Calculated properties

r2SCAN and r2SCAN+rVV10 gives InPSe2S2 (C2) a largest component of the Pockels tensor of 8.55 pm/V, a (n³r)_max of 125 pm/V and a maximum n³r/ε with ε along the applied field of 13.7 pm/V.
r2SCAN and r2SCAN+rVV10 predicts that AgMg2InSe4 (Cm) has an ω_LO,max of 330 cm-1.
r2SCAN+rVV10 predicts that In2Te2Se (I41md) has a minimum In–Se interatomic distance of 2.55 Å and a minimum In–Te interatomic distance of 2.80 Å.
r2SCAN meta-GGA gives Zn4In2O7 (P63/mmc) a calculated direct gap E_g^dir of 1.13 eV.
r2SCAN meta-GGA predicts that Hg(OH)F (P212121) has a root-mean-square displacement of mercury atoms along a at 298 K of 0.129 Å, a root-mean-square displacement of mercury atoms along b at 298 K of 0.142 Å, a root mean square atomic displacement (Hg, ∥ c, 298 K) of 0.110 Å, a root-mean-square displacement of oxygen atoms along a at 298 K of 0.131 Å, a root-mean-square displacement of oxygen atoms along b at 298 K of 0.149 Å and a root mean square atomic displacement (O, ∥ c, 298 K) of 0.127 Å.
r2SCAN meta-GGA gives Na4MgGe2Se6 (C2) a specific heat at constant volume at 298 K of 0.420 kJ/(kg K).
r2SCAN meta-GGA gives YAl7N8 (Cm) a mean linear thermal expansivity at 200 K of 1.9 ppm/K, a mean linear thermal expansivity at 300 K of 3.4 ppm/K, a mean linear thermal expansivity at 400 K of 4.4 ppm/K, a mean linear thermal expansivity at 500 K of 5.0 ppm/K, a mean linear thermal expansivity at 700 K of 5.6 ppm/K and a mean linear thermal expansivity at 1000 K of 5.9 ppm/K.
r2SCAN meta-GGA gives Li2SnF6 (P42/mnm) a Frohlich constant for electrons of 4.25, an electron polaron binding energy E_p of 276 meV, an electron effective mass including polaronic renormalisation of 2.2 m_0, a Fröhlich polaron coupling constant for holes of 8.74 and an average longitudinal optical (LO) phonon energy of 61 meV.
r2SCAN meta-GGA predicts that RbPbIO6 (P6322) has a C11 of 128 GPa, a C12 of 79.1 GPa, a C13 of 17.8 GPa, a C33 of 38.8 GPa and a C44 of 13.1 GPa.
r2SCAN meta-GGA predicts that NdNiC2 (Amm2) has an energy below which phonons contribute half of the electrical resistivity at 77 K of 14 meV.
r2SCAN meta-GGA gives Mg3Ti2O7 (Cmc21) (at T = 600 K) a frequency at which the normalised accumulated lattice thermal conductivity for 100 nm crystallites reaches 50% of 90 cm-1 and a frequency at which the normalised accumulated lattice thermal conductivity for 100 nm crystallites reaches 90% of 362 cm-1.
r2SCAN meta-GGA predicts that BaNiN3 (C2/m) has a frequency of the highest phonon mode of 2004 cm-1, an arithmetic mean of the phonon frequencies of 390 cm-1, a θ_D (from mean phonon frequency) of 748 K, a widest phononic band gap of 1198 cm-1, an E_ZPE of 72.5 meV per atom and a specific heat at constant volume at 298 K of 0.405 kJ/(kg K).
r2SCAN meta-GGA predicts that Sr2(NO3)(OH)3 (P-62m) has a strontium phonon band centre of 135 cm-1, a nitrogen phonon band centre of 933 cm-1, a hydrogen phonon band centre of 1601 cm-1 and an oxygen phonon band centre of 402 cm-1.
r2SCAN+rVV10 gives Ge2SeS (P21/m) a pressure coefficient of the highest-frequency mode of 0.9 cm-1/GPa, a Grüneisen parameter of the highest-frequency mode of 0.08, a minimum mode Grüneisen parameter γ_min (ω ≥ 50 cm-1) of -0.3 and a B_0 of 26 GPa.
r2SCAN+U predicts that ZnFeSi2O6 (C2/c) (at T = 300 K) has a frequency at which the normalised accumulated lattice thermal conductivity for 100 nm crystallites reaches 50% of 86 cm-1 and a frequency at which the normalised accumulated lattice thermal conductivity for 100 nm crystallites reaches 90% of 333 cm-1.
r2SCAN+U predicts that BaCo(PO4)2 (R-3) has a barium phonon band centre of 84 cm-1, a cobalt phonon band centre of 348 cm-1, a phosphorus phonon band centre of 611 cm-1 and an oxygen phonon band centre of 509 cm-1.